Computed values

formula & symmetry & case & method & remark & result \\
\hline
La2IrGaSb (lanthanum iridium gallium antimonide) & P4/mmm & - & HISS & - & electronic DOS in a window of about ±0.2 eV centered on the Fermi energy 0.442 states/eV per atom \\
HfNb2Mo3 & Amm2 & - & PBEsol & - & electronic DOS in a window of about ±0.2 eV centered on the Fermi energy 0.876 states/eV per atom; shear modulus (VRH average) 69.19 GPa; modulus of elasticity (Hill average) 186.4 GPa; isotropically averaged Drude plasma energy 6.696 eV; mean ρ0 × λ over crystal directions 6.874 10⁻¹⁶ Ω m²; VRH Poisson's ratio 0.347 \\
Mn3Si & Pm-3m & on the lattice of Mn3Ge & SevenNet-0 (machine-learned potential) & - & lowest q = 0 optical phonon frequency ν_opt (minus sign if imaginary) -104.2 cm⁻¹ \\
L21 TiCu2Al & - & uniaxial strain ∥ [110]: +3%, transverse dimensions constant & HISS & without LO-TO splitting & maximum zone-center phonon frequency (no LO-TO splitting) 296 cm⁻¹ \\
Ta3NbW2Cu2 intermetallic & Pmm2 & - & PBEsol & - & electrical resistivity at 300 K 30.6 micro-ohm cm \\
NaLaTi2O6 & R3 & - & SevenNet-l3i5 (machine-learned potential) & - & C44 26.43 GPa; VRH Poisson's ratio 0.346; polycrystalline longitudinal elastic wave velocity vl 6.044 km s⁻¹; polycrystalline transverse sound velocity 2.934 km s⁻¹; θD from the mean sound velocity 429.9 K \\
Ta2V3Mn & R-3m & - & SOGGA & - & volume per atom 14.1 Å³/atom \\
AuZn5 intermetallic & P-62m & - & WC & - & lowest q = 0 optical phonon frequency ν_opt (minus sign if imaginary) 117.8 cm⁻¹ \\
Ag2CdGeTe4 & I-42m & - & r2SCAN+D3(BJ)-ATM+SOC & - & formation energy per atom -0.18 eV atom⁻¹ \\
Ge4SeTe3 & Cmmm & - & PBEsol & - & lowest q = 0 optical phonon frequency ν_opt (minus sign if imaginary) -86.82 cm⁻¹ \\
CuPt-ordered GaAlAs2 & R3m & at 0.5 GPa & PBEsol & - & computed min. direct gap 0.852 eV \\
SeO2 & Ama2 & - & PBEsol & doubtful & unit-cell edge length c 4.815 Å \\